Calculated properties

Crystal	Space group	Case	Method	Volume [Å^3/atom]
Cd2MgZnO4	P-4m2	(2,2) superlattice	MACE-MPA-0 (machine-learned potential)	14.5